{"formula": "CaZrV2O8", "sg": "I-4m2, No. 119", "xc": "r2SCAN meta-GGA", "lattice constant a [Å]": 7.011, "lattice constant c [Å]": 6.143, "density [g/cm³]": 3.973, "mean distance to the nearest neighbour [Å]": 1.796}